With PBEsol, we obtain for Ni2CuSb (space group Fm-3m) (r2SCAN structure) (remark: the lattice has imaginary phonons at 295 K in one or more functionals) an average Fermi velocity of 6.46 ×10⁵ m/s. With harmonic transition-state theory on optB88-vdW//rev-vdW-DF2, we obtain for the reaction WF6* + B* → WF5* + BF* on W(110) (remark: the same calculation in rev-vdW-DF2 missed its lab check on barriers; an adsorbed state has a lower form, perhaps behind a barrier; DFT didn't follow the whole path) a log10 k_fwd (s⁻¹ per site, unit coverages) at 200 °C of 5.6, a log10 k_fwd (s⁻¹ per site, unit coverages) at 300 °C of 6.7 and a log10 k_fwd (s⁻¹ per site, unit coverages) at 400 °C of 7.5. With rev-vdW-DF2//r2SCAN+rVV10, we obtain for the reaction O(g) → O(surface) on initially bare Al(110), after adsorbing 26.7 O per nm² (0.90 nm² cell) (remark: r2SCAN+rVV10 missed its lab check; a rebuilt layer, which a real surface needn't reach) an average ΔE of reaction over the coverage range from zero to the present coverage of -8.06 eV. Calculations on a Ge atom (bonded to 3 Si at 2.48 to 2.64 Å and 1 Ge at 2.64 Å; 1.7 Å from the defect's centre; 6.0 Å into the Si0.75Ge0.25 from the interface) at a Si vacancy (charge -2; 4.5 Å into the Si0.75Ge0.25 from the interface) in a stack of SiO2 on strained Si0.75Ge0.25(110) lattice-matched in plane to Si with HSE06 ΔSCF (remark: atoms' shifts narrowly missed their lab check; one small model of the interface) yield a change in the same atom's Ge 2p binding energy on introducing the defect of -0.44 eV. With PBEsol ΔSCF on r2SCAN geometries, we obtain for a pair made of a substitutional Al dopant and a substitutional O dopant (Al_{C}–O_{C}) in C (carbon) (space group Fd-3m) (charge -1, atom: C with 3 C at 1.48 to 1.55 Å and 1 Al at 2.23 Å, 2.2 Å from the defect) (remark: such values missed their lab check) a C 1s core-level shift relative to the perfect crystal of -3.52 eV. With HSE06 + one-dimensional multiphonon theory, we obtain for Be replacing C (Be_{C}) in 4H-silicon carbide (C_k site, net magnetic moment 3 μB when the charge is +1 and 2 μB when it is 0) (remark: one charge is never the lowest (negative U); the same atoms are lower as another defect; the spin is unsure; such values missed their lab check badly, and real capture can be far faster) a hole capture cross section by direct multiphonon emission at room temperature for the defect in charge state 0 of 2.5e-17 cm², a hole capture cross section by direct multiphonon emission at 150 K for the defect in charge state 0 of 2e-17 cm², a hole capture cross section by direct multiphonon emission at 450 K for the defect in charge state 0 of 4e-17 cm², a C_p (300 K, direct multiphonon capture, defect charge q = 0 before capture) of 2.3e-10 cm³/s and an E_a of the hole-capture cross-section σ_p(T) around 300 K (initial charge state q = 0) of 0.02 eV. With ωB97M-V/SMD//B3LYP-D4, we obtain for Si–O bond cleavage in SiH2(OSiH3)–OSiH3 (HSQ cluster model) by H3PO4 in aqueous solution (plus 3 explicit H2O, etchant conc. 1 M, proceeding associatively on a path other than the lowest found) (remark: this method missed its lab check) a Δ‡G at 25 °C (greatest increase from the reactants or any preceding local minimum) of 75.6 kJ mol⁻¹. With ωB97X-D3(BJ), we obtain for gaseous W(PF3)⁺ (sextet, cation of: (trifluorophosphine)tungsten) a Hirshfeld charge of the tungsten atom of 0.62 e, a PF3 Hirshfeld charge of 0.38 e, a W Hirshfeld spin population of 4.71 and a Hirshfeld spin population on the trifluorophosphine ligand of 0.29. With r2SCAN, we obtain for LiNbO3 (lithium niobate) (space group R3c) (structure type LiNbO3, tensile axis ∥ [10-1-1], other σ_ij = 0) a lateral strain in the [-12-10] direction at 1% elongation of -0.3 %, a lateral strain in the [-12-10] direction at 2.5% elongation of -0.7 %, a lateral strain in the [-12-10] direction at 5% elongation of -1.3 %, a lateral strain in the [-12-10] direction at 7.5% elongation of -1.7 %, a lateral strain in the [-12-10] direction at 8.8% elongation of -1.8 % and a lateral strain in the [-12-10] direction at 10% elongation of -1.8 %. With HSE06, we obtain for a pair made of F replacing O and an O antisite on the N site (F_{O}–O_{N}) in sinoite (disilicon dinitride oxide) (most stable geometry for each charge state) (remark: the pair may not be bound; its two charges lie on unlike sites or axes; not checked against measurements) a CTL (+2/0) referenced to the valence band edge, cell volume changed hydrostatically by -1.5% of 2.597 eV, a CTL (+2/0) referenced to the valence band edge, cell volume changed hydrostatically by +1.5% of 2.574 eV, an ε(+2/0) − E_VBM at -2% biaxial (001) strain of 2.626 eV, an ε(+2/0) − E_VBM at +2% biaxial (001) strain of 2.608 eV, a CTL (+2/0) referenced to the valence band edge at -1% strain, uniaxial loading along [100] of 2.556 eV and a CTL (+2/0) referenced to the valence band edge at +1% strain, uniaxial loading along [100] of 2.601 eV. With LAK with a full core hole on r2SCAN geometries, we obtain for an O atom (neighbours Ga at 1.86 Å (which has 4 O), Ga at 1.97 Å (5 O), In at 2.11 Å (6 O); 2.4 Å from the defect) at an O vacancy (charge 0; the missing O was bonded to 2 Ga and 1 Zn; nearest metals Zn at 1.5 Å, Ga at 1.6 Å, Ga at 2.3 Å, Ga at 2.5 Å and Ga at 3.4 Å) in amorphous multicomponent oxide with In, Ga and Zn cations in a mole ratio of 2:1:1 (remark: such values missed their lab check; a learned potential made the glass) an O K-edge onset energy relative to that of the same atom in the defect-free cell of -0.54 eV and an E_centroid(with defect) − E_centroid(without defect) for the same atom's O K-edge absorption of -0.26 eV. With B2GP-PLYP-D3(BJ)//ωB97X-D3(BJ), we obtain for dissociative electron ionisation of an isolated MoCl(NH2) molecule into Mo(NH2)⁺, atomic chlorine and 2 outgoing electrons (remark: not checked against measurements) a thermochemical threshold E_th(0 K) of 11.22 eV. Calculations on an O atom (bonded to 2 In, 1 Ga and 1 Zn at 1.83 to 2.44 Å) in amorphous multicomponent oxide with In, Ga and Zn cations in a mole ratio of 2:2:1 (non-defective cell, melt-quench realization 1) with LAK on r2SCAN geometries (remark: such values missed their lab check; a learned potential made the glass) yield a ¹⁷O QCC (C_Q) of 2.66 MHz. Calculations on O replacing N in the TiN(001) / a-SiO2 / TiN(001) stack with 1.7 O atoms per nm² in excess (at a depth of 4.2 Å into the electrode from interface 2, bonded to 6 Ti, 8.6×10¹³ cm⁻²) with LAK (remark: one site in one model; only its sign was checked against measurements) yield a change in n-type Schottky barrier height, ΔSBH_n (positive with rising EWF) of -0.02 eV. With HSE06, we obtain for a Si vacancy near the interface of HfO2/SiO2 on Si0.75Ge0.25(001) strained to Si (1.7 Å into the Si0.75Ge0.25 from interface 1, the upper (001) face of Si0.75Ge0.25 against SiO2, at a site bonded to 1 Ge + 3 Si, Fermi level at the VBM of Si0.75Ge0.25, against Si) (remark: one site in one model; a nearby site is lower; a lower state of another sort isn't counted; includes a wider rearrangement of the stack; not converged with the cell's size; not checked against measurements) a ΔE_f, charge state -2 of 4.57 eV. With r2SCAN+rVV10, we obtain for Hf0.25Zr0.75O2 in the tetragonal P42/nmc structure with Gd replacing 12.5% of the cations, charge-balanced by vacancies on 3.12% of the O sites (σ = 0, single SQS configuration, Zr21Hf7Gd4O62) (remark: the tetragonal cell is distorted, and is tetragonal only on average) a ⟨Z*⟩ of Gd of 4.05 e, a ⟨Z*⟩ of Zr of 5.37 e, a ⟨Z*⟩ of Hf of 5.26 e and a ⟨Z*⟩ of O of -2.67 e.